formula	space group	system	theory	net spin moment of the cell [μB]	largest spin moment on one atom [μB]
Zr₂SiGeO₈	I-4	neutral Zr vacancy defect (site 2 of 2), periodic cell with 24 atoms	r2SCAN+rVV10	4	0.680